First-principles data

Task: estimate the hybrid DFT (HSE06) result for phosphorus on the sulfur site (P_S) in SrS2 (I4/mcm, tetragonal) (1-in-16 replacement).
Answer: calculated occupied-unoccupied gap 0.633 eV and maximum site-projected spin moment 0.275 Bohr magnetons